Calculated properties

Compound, Symmetry, System, Method, Remark, Result
Ga-O bond breaking by NH3(aq) in Ga2O3 modeled as a Ga(OH)2(H2O)-OGa(OH)2(H2O) cluster, -, "3 further explicit waters, etchant at 1 mol/L, a path on which the metal first binds the new group", PBE0-D3(BJ)/SMD//B3LYP-D4, "this method missed its lab check; includes the metal's uptake of water; the metal may hold too few waters; forms with a further bridge, which can be much lower, were left out", "free energy of the pre-reaction complex with respect to the isolated reactants at 25 °C -27.6 kJ mol⁻¹; free energy of the Ga–N bond-forming transition state TS1 relative to the isolated reactants at 25 °C 14.8 kJ mol⁻¹; free energy at 25 °C of the intermediate with the bond unbroken and a new non-aqua ligand on the metal centre, relative to the isolated reactants -19.3 kJ mol⁻¹; Gibbs free energy change ΔG on going from the separated reactants to the second TS (Ga–O scission) at 25 °C 8.8 kJ mol⁻¹; Gibbs energy ΔG of the post-reactive complex relative to the reactants at infinite separation (25 °C) -11.9 kJ mol⁻¹"
bare Mo(110), -, "F atom (in F3W; bonded to W) of the adsorbed product of the step WF4* → WF3* + F* (earlier: WF6 dissociates at its bond to F, then the fragment gives F to the face), coverage 0.89 per nm²", PBEsol ΔSCF on r2SCAN+rVV10 geometries, not checked against measurements; the product may have lower forms, F 1s binding energy plus the adsorbate-free surface's work function minus the 1s binding energy of F bonded to W in gaseous WF6 -5.08 eV
the gas-phase dissociative electron attachment e⁻ + GaF3(C2H4) → GaF2(C2H4)⁻ (as loosely held pieces) + F, -, -, B2GP-PLYP-D3(BJ)//ωB97X-D3(BJ), not checked against measurements, thermodynamic threshold energy at 0 K 2.77 eV
"polar orthorhombic (Pca21) ZrO2 with La on 6.25% of the cation sites and compensating vacancies on 1.56% of the O sites, with the dopants filling adjacent cation planes in turn, normal to the polar phase's b axis", -, "stress-free, Zr30La2O63 cell, uniform polarization reversal with oxygen crossing the cation planes, through Pbcm", GGA-PBEsol, the same calculation in r2SCAN+rVV10 missed its lab check; real films switch at far lower fields, "intrinsic coercive field from the maximum slope of the switching path, forward 15.7 MV/cm; intrinsic switching field from the maximum slope of the energy path, backward 15.7 MV/cm"
amorphous InGaZnO4 (cooled at 3 K/ps), -, "O atom (bonded to 1 In, 1 Ga and 1 Zn; 3.52 Å from the defect) at an O vacancy holding two H (charge +2; as one H on metal and a hydroxyl; the missing O was bonded to 3 In and 1 Zn; nearest metals In at 2.1 Å, In at 2.1 Å, In at 2.6 Å, Zn at 2.7 Å and Ga at 3.2 Å)", HSE06 on r2SCAN geometries, such values missed their lab check; a learned potential made the glass, ¹⁷O quadrupolar coupling constant C_Q 3.30 MHz
splitting of surface-bound H2O into adsorbed OH and one hydrogen adatom on the silicon-terminated (111) face of CoSi2 precovered with 10.8 oxygen atoms per square nanometer, -, 1.12 nm² cell, optB88-vdW//rev-vdW-DF2, "the same calculation in rev-vdW-DF2 missed its lab check on clean surfaces' barriers; the layer has a lower arrangement that the search missed; the barrier may be too high, as the path starts above the reactants' lowest state; the surface itself rearranges; counts from the reactant's rearranged layer; the top may be too high, as its layer is in a higher form than the reactant's; may include a further rebuilding of the surface", ETS − E(gas-phase reactant) 0.91 eV; ΔETS relative to the clean surface (gas-phase reference for both) 0.83 eV
clean W(110) surface, -, "reaction Ru(tmm)(CO)3 → C7H5O3Ru* + H* (by C-H scission; Ru(tmm)(CO)3 = tricarbonyl(trimethylenemethane)ruthenium) at a full inhibitor layer of butylphosphonic acid (bound by BuPO3H2 → PC4H10O3* + ½ H2; 5.4 per nm²), less one molecule per cell,, 1.48 nm² cell, gas at 10 Pa", transition-state theory on optB88-vdW//r2SCAN+rVV10, not checked against measurements; an unconfirmed saddle; assumes that the H is carried off; the reference layer relaxed to a lower form; with estimated vibrations, "log10(r_net / s⁻¹) per site at 150 °C, competing reactions neglected -18.2; log10(r_net / s⁻¹) per site at 250 °C, competing reactions neglected -15.4; log10(r_net / s⁻¹) per site at 350 °C, competing reactions neglected -13.4"
α-aluminum oxide, "R-3c, #167", "ruthenium interstitial (Ru_i), net spin 2 μB at charge 0 and 1 μB at charge -1", HSE, the spin is unsure; a lower electronic state was found; one charge is never the lowest (negative U); such energies were too low in their lab check, Franck-Condon photoionization energy for electron release from charge -1 3.83 eV; vertical emission energy for radiative capture of a hole by the defect in charge state -1 4.28 eV
CH2NH2* → CHNH2* + H* on Ru(0001), -, -, rev-vdW-DF2, this method missed its lab check, activation energy from the adsorbed reactant 0.31 eV
H2 adsorbed on Si-terminated IrSi(011) (axes b < a < c), -, -, rev-vdW-DF2, -, ΔZPE_ads 0.04 eV; Bader net charge Q_ads -0.01 e; Δφ on adsorption at 1.57 nm² per adsorbate -0.01 eV; highest harmonic vibrational frequency of the adsorbate 4260 cm-1
monoclinic HfO2(001) ALD starting surface with 7.6 bridging hydroxyls (OH) per nm², -, "reaction O-H* + (O)2HfCl2* → (O)3HfCl* + HCl (later ligand exchange; following O-H* + HfCl4 → O-HfCl3* + HCl and then O-H* + O-HfCl3* → (O)2HfCl2* + HCl; the grafted Hf is bonded to three O of the surface; one surface proton has also moved), 1.06 nm² cell", rev-vdW-DF2//r2SCAN+rVV10, r2SCAN+rVV10 missed its lab check on barriers; may be largely strain; the saddle may be that of another motion, "ΔE‡ 1.31 eV; backward barrier from an intermediate 0.45 eV; maximum uphill energy along the full pathway through desorption, from any state to any later one 1.57 eV"
tBuSH adsorbed on bare Cu(111), -, "coverage 1.14 per nm², intact", vdW-DF2, the same calculation in r2SCAN+rVV10 missed its lab check, "electronic adsorption energy ΔE_ads, exothermic negative -0.53 eV"